aqueous-phase silicon–nitrogen bond hydrolysis assisted by H3PO4 in silicon nitride modeled as the Si(NH2)3-NHSiH3 cluster, 3 further explicit waters, etchant at 1 mol/L, associative path / ωB97M-V/C-PCM//B3LYP-D4 (remark: this method missed its lab check) / Gibbs energy of the reactant complex relative to the separated reactants (25 °C) -1.0 kJ/mol / Gibbs energy of the first transition state relative to the separated reactants (Si-O forms, 25 °C) 17.1 kJ/mol / Gibbs energy of the first intermediate relative to the separated reactants (adduct, 25 °C) 3.1 kJ/mol / Gibbs energy of the second intermediate relative to the separated reactants (adduct, 25 °C) 26.7 kJ/mol / Gibbs energy of the third intermediate relative to the separated reactants (adduct, 25 °C) -47.8 kJ/mol / Gibbs energy of the fourth intermediate relative to the separated reactants (adduct, 25 °C) -22.0 kJ/mol
oxidation of the Si-H bond in the SiGe cluster model SiH2(GeH3)-H by aqueous peracetic acid, 3 further explicit waters, etchant at 1 mol/L, multistep oxidation / ωB97M-V/SMD//B3LYP-D4 (remark: this method missed its lab check) / Gibbs energy of the reactant complex relative to the separated reactants (25 °C) 23.7 kJ/mol / Gibbs energy of the intermediate relative to the separated reactants (adduct, 25 °C) 89.7 kJ/mol / Gibbs energy of the second transition state relative to the separated reactants (H-O forms, Si-H breaks, O-O breaks and H transfer, 25 °C) 137.8 kJ/mol / Gibbs energy of the product complex relative to the separated reactants (25 °C) -396.1 kJ/mol
Si–N bond cleavage by HF together with H3O⁺ in the silicon nitride cluster model Si(NH2)2F-NH2 in aqueous solution, 3 further explicit waters, etchant at 1 mol/L, its parts already together, associative path / DLPNO-CCSD(T)/CBS//B3LYP-D4 plus ωB97M-V/SMD solvation (remark: this method missed its lab check) / Gibbs energy of the reactant complex relative to the separated reactants (25 °C) -19.9 kJ/mol / Gibbs energy of the first transition state relative to the separated reactants (Si-F forms and 3 H transfers, 25 °C) -9.1 kJ/mol / Gibbs energy of the first intermediate relative to the separated reactants (adduct, 25 °C) -121.5 kJ/mol / Gibbs energy of the second intermediate relative to the separated reactants (adduct, 25 °C) -120.5 kJ/mol / Gibbs energy of the second transition state relative to the separated reactants (Si-O forms, 25 °C) -90.0 kJ/mol / Gibbs energy of the third intermediate relative to the separated reactants (adduct, 25 °C) -118.0 kJ/mol
aqueous-phase silicon–nitrogen bond hydrolysis assisted by H3PO4 in silicon nitride modeled as the Si(NHSiH3)2(OH)-NHSiH3 cluster, 3 further explicit waters, etchant at 1 mol/L, associative path / PBE0-D3(BJ)/SMD//B3LYP-D4 (remark: this method missed its lab check) / Gibbs energy of the reactant complex relative to the separated reactants (25 °C) 24.7 kJ/mol / Gibbs energy of the first transition state relative to the separated reactants (Si-O forms, 25 °C) 49.0 kJ/mol / Gibbs energy of the first intermediate relative to the separated reactants (adduct, 25 °C) 14.1 kJ/mol / Gibbs energy of the second transition state relative to the separated reactants (H transfer, 25 °C) 20.4 kJ/mol / Gibbs energy of the second intermediate relative to the separated reactants (adduct, 25 °C) 6.8 kJ/mol / Gibbs energy of the third transition state relative to the separated reactants (Si-O forms, 25 °C) 56.4 kJ/mol